DFT results

1. Hf2TiNbGa2 in P-4m2: isotropic Eliashberg theory in r²SCAN superconducting critical temperature Tc (isotropic Migdal–Eliashberg, r2SCAN) 1.5 K